r2SCAN with independent particles and G0W0's gap gives the magnesium tungsten nitride Mg3WN4 (Pmn2_1) (gap: G0W0, wavelength: 589, thickness: 500) a spread of the onset of absorption between polarisations of 0.02 eV, an absorption coefficient at 589 nm of 0.00 per μm, a limiting solar efficiency of a film 500 nm thick of 0.0 %, an electronic permittivity by independent particles of 4.58 and a Abbe number of 29.4.